Calculated properties

Compound, System, Method, Solute-to-nearest-Mo distance for the Re solute [Å], Re solute charge from Bader analysis [e], Rhenium solute atomic volume from Voronoi analysis [Å³]
Re at the Σ5 (310)[001] symmetric tilt grain boundary in bcc Mo, "most stable site, one solute atom per 0.78 nm²", r²SCAN, 2.53, -0.74, 16.2